With DFT (r2SCAN), we obtain for BaGaPd2 (Pmmn) a volume of 23.6 Å^3/atom.
Measurements on bulk Ta2O5 (phase not stated) find a band gap of 4.0 eV. Calculations on a (001)-oriented surface of B-tantalum pentoxide (8.0 Å film) with hybrid DFT (HSE06) yield a calculated energy band gap of 4.38 eV.
With DFT-PBEsol, we obtain for CaO6PdTe (P312) a volume of 12.9 Å^3/atom.
Calculations on silicon substituting for gallium (next to 8 Ga, 2 Mg and 2 Zn) in Ga6MgZn (P4/mmm) (1 in 24) with hybrid DFT (HSE06) yield a substitution energy of 0.76 eV.
With HISS, we obtain for a (010)-oriented surface of GeSi2Sn3 (Cm) (8.5 Å film, hydrogen-capped) (remark: doubtful: this k-mesh is coarse for a metal) an ionization energy of 5.06 eV.
Calculations on Ge substituting for P (site 2 of 5) in In5AlP5Sb (P3m1) (1 in 15) with r²SCAN50 yield a calculated widest gap in the density of states around EF of 1.010 eV and a calculated energy gap between occupied and unoccupied states of 0.000 eV.
Calculations on a neutral interstitial oxygen atom in strontium thioaluminate (SrAl2S4) (Cccm) (28-atom cell) with hybrid DFT (HSE06) yield a calculated widest gap in the density of states around EF of 4.338 eV and a calculated energy gap between occupied and unoccupied states of 4.338 eV.
Calculations on the neutral iodine vacancy in Br4I2Rb2Te (I4/m) (36-atom cell, from the pure elements) with SevenNet-l3i5 (machine-learned potential) yield a formation enthalpy of 0.58 eV.
Calculations on tungsten substituting for tantalum in C2Mo2NbTa (P3m1) (1 in 4) with DFT (r2SCAN) yield a substitution energy of 1.13 eV.
Calculations on a neutral cadmium-on-mercury antisite defect (site 2 of 3) in Cd2Hg3STe4 (Cm) (30-atom cell, from the pure elements) with r²SCAN+D3(BJ)-ATM yield a formation enthalpy of -0.69 eV.
With DFT (LDA), we obtain for Y substituting for In (site 2 of 2) in bixbyite In2O3 (Ia-3) (1 in 16) (remark: doubtful: it includes the strain energy of another functional's geometry) a substitution energy of -4.73 eV.
Calculations on chlorine substituting for oxygen (10-fold site) in strontium uranate (SrUO4) (R-3m) (1 in 16) with DFT (r2SCAN) yield a total magnetization of the cell of 0.999 μ_B and a maximum spin magnetic moment on a single atom of 0.394 μ_B.
With mBEEF, we obtain for the neutral silver vacancy (site 2 of 2) in Ag3Au (I4/mmm) (32-atom cell, Au-rich) (remark: doubtful: it includes the strain energy of another functional's geometry) a formation enthalpy of 0.62 eV.
With PBEsol+DMFT, we obtain for a (101)-oriented surface of CaCoSb2 (P4/nmm) (7.8 Å film) a maximum dynamically screened moment of a d shell in the paramagnetic state of 0.824 μ_B, a largest instantaneous d-shell moment m_inst of 1.592 μ_B and a quasiparticle mass enhancement factor m*/mb of 2.006.
With PET-OMat-S (machine-learned potential), we obtain for a neutral gold-on-ruthenium antisite defect in AuRu2Sc3 (P4/mmm) (24-atom cell, from the pure elements) a formation enthalpy of -0.50 eV.
With DFT (r2SCAN), we obtain for a (11-20)-oriented surface of AuBa2BrO2 (R-3m) (8.6 Å film) a conduction band minimum below the vacuum level of 1.13 eV.
Calculations on the (111) surface of Ni3Sb (Pm-3m) (6.4 Å film) with DFT (r2SCAN) yield a surface energy γ of 1.24 J m⁻².
In experiments on bulk Bi2Ti2O7 (Fd-3m), the band gap is 3.0 eV. With hybrid DFT (HSE06), we obtain for a (110)-oriented surface of bismuth pyrotitanate (Bi2Ti2O7) (C2/m) (16.7 Å film) a calculated energy band gap of 3.74 eV.
With PBEsol+DMFT, we obtain for titanium dioxide-II a maximum dynamically screened moment of a d shell in the paramagnetic state of 0.010 μ_B and a largest instantaneous d-shell moment m_inst of 1.154 μ_B.
Calculations on PtS2Se4SnZr (Cm) with MACE-MPA-0 (machine-learned potential) (remark: doubtful: it includes the strain energy of another functional's geometry) yield a mixing energy relative to ZrSnPtS6 and ZrSnPtSe6 in the Cm structure of -5.956 meV atom⁻¹.
Calculations on a (100)-oriented surface of Co4Ge6Hf (I-42m) (9.2 Å film) with DFT (r2SCAN) yield a mean nearest-neighbour (NN) spacing of 2.331 angstrom, an extent of the slab's atomic coordinates along the surface normal of 8.189 angstrom and a min. internuclear distance of 2.233 angstrom.
Calculations on the (100) surface of Mg2Zn2Al (P4/mbm) (16.5 Å film) with hybrid DFT (HSE06) yield a density of electronic states g(E) within roughly 0.2 eV on either side of the Fermi level of 0.364 states/eV per atom.
With optPBE-vdW, we obtain for a (100)-oriented surface of Ag3Co5 (Imm2) (6.6 Å film) an electron work function of 4.56 eV.
Calculations on CuNi2Ru2 (I4/mmm) with DFT (r2SCAN) yield a volume of 11.9 Å^3/atom.
With vdW-DF-cx, we obtain for the (100) surface of Sn2SiGe2 (C2/m) (9.4 Å film) an electron work function of 4.27 eV.
Calculations on a (101)-oriented surface of CdZr (P4/nmm) (8.7 Å film) with hybrid DFT (HSE06) (remark: doubtful: it includes the strain energy of another functional's geometry) yield a surface energy γ of 1.37 J m⁻².
Calculations on a (101)-oriented surface of MoV8 (I4/mmm) (11.3 Å film) with r²SCAN+SOC yield an electron work function of 3.88 eV.
In the lab, undoped Na2Ti6O13 (C2/m) shows a band gap of 3.5 eV (powder). With DFT (LDA), we obtain for Pb substituting for Na in Na2Ti6O13 (C2/m) (1 in 4) a calculated widest gap in the density of states around EF of 2.769 eV and a calculated energy gap between occupied and unoccupied states of 0.000 eV.
Calculations on a (110)-oriented surface of AlCuRh2 (Fm-3m) (4.2 Å film) with rev-vdW-DF2 (remark: doubtful: it includes the strain energy of another functional's geometry) yield a surface energy γ of 2.16 J m⁻².
Calculations on Se4SnZr (C2/m) with r²SCAN+rVV10 yield a density of electronic states g(E) within roughly 0.2 eV on either side of the Fermi level of 0.176 states/eV per atom.
With r²SCAN+D3(BJ), we obtain for arsenic substituting for sulfur (site 3 of 7) in S7TaTeW3 (P3m1) (1 in 28) a density of electronic states g(E) within roughly 0.4 eV on either side of the Fermi level of 0.276 states/eV per atom.
Calculations on a neutral As-on-B antisite (next to 1 P) in B6P3AsSb2 (Cm) (36-atom cell, from the pure elements) with PET-OMat-S (machine-learned potential) yield a formation enthalpy of 2.85 eV.